DFT results

Compound & Symmetry & System & Theory & Remark & Result \\
\hline
L12 PtNi$_{3}$ & #221 & +2% biaxial strain in the (110) plane & DFT-PBEsol & - & lowest optical phonon frequency at Γ (imaginary shown as negative) 145.8 cm-1 \\
MnP-type vanadium monosulfide & - & +1.5% shear strain between [001] and [100] & DFT (LDA) & - & mean density of states in a window of roughly ±0.2 eV centred on E$_{F}$ 0.887 states/eV per atom; strain-induced change in total energy 1.490 meV/atom; shear component of the stress tensor 2.485 GPa \\
KAlGeO$_{4}$ & #82 & - & r²SCAN+D3(BJ)-ATM & - & volume per atom 15.9 Å³ per atom \\
PtPd3 & Cmmm & - & WC & - & mean density of states in a window of roughly ±0.2 eV centred on E$_{F}$ 2.034 states/eV per atom; avg. Fermi velocity v$_{F}$ 2.679 10⁵ m/s; energy difference ΔE with respect to the Pm$\bar{3}$m phase -0.31 meV/atom \\
Ca$_{4}$Nb$_{2}$Se$_{9}$ & #176 & - & DFT-PBEsol & - & volume per atom 27.2 Å³ per atom \\
ordered Hg$_{0.25}$Zn$_{0.75}$S$_{0.5}$Se$_{0.5}$ & #6 & +3% uniaxial strain along [100] & AM05 & - & calculated E$_{gap}$ 0.58 eV \\
ScZrRuPt & F-43m & - & DFT-r2SCAN & without LO-TO splitting & highest optical phonon frequency at Γ 244 cm-1 \\
ordered Ge$_{0.5}$Si$_{2.5}$C & #160 & - & DFT-PBEsol & - & volume per atom 14.6 Å³ per atom \\
SrBi$_{2}$TiO$_{6}$ & #146 & at 4 GPa & r²SCAN+D3(BJ) & - & low-frequency dielectric constant 32.7 \\
NbAgCu$_{4}$ & #216 & - & SevenNet-0 (machine-learned potential) & - & speed of sound (longitudinal, polycrystalline) 4.783 km/s; v$_{t}$ (polycrystal) 2.223 km/s; θ$_{D}$^el 310.8 K \\
W8NbMo & P-1 & -3% biaxial strain in the (001) plane & DFT-HSE06 & - & volume per atom 15.4 Å³ per atom \\
PtS2O8 & C2/m & - & SCAN & - & calculated E$_{gap}$ 2.33 eV \\